Calculated properties

Yb2SnH2 (space group I4/mmm)
functional: r2SCAN+U
energy of the trivalent state relative to the divalent state: 0.46 eV per ion
volume reduction of the trivalent state relative to the divalent state: 13.7 %